When an intermetallic Y<sub>3</sub>Ga<sub>9</sub>Al<sub>2</sub>(001) slab (#71) is calculated with RPBE, the adsorption energy of N by RPBE is -0.14 eV.
We ran r²SCANh on lanthanum ferrite perovskite (#62) and found that its magnetic moment is 0.00 μB per atom. As measured, LaFeO3 (Pnma) has a saturation moment per atom of 0.0088 μB (orthorhombic perovskite, single crystal, in a saturating field, weak ferromagnetic moment of canted antiferromagnet).
When Sc3Sb2Te (Immm) is calculated with r²SCAN+rVV10, the bulk modulus is 71 GPa.
We ran DFT-r2SCAN on calcium silver germanide (CaAg<sub>2</sub>Ge<sub>2</sub>) (#139) and found that its shear modulus is 33 GPa and its Young's modulus is 86 GPa.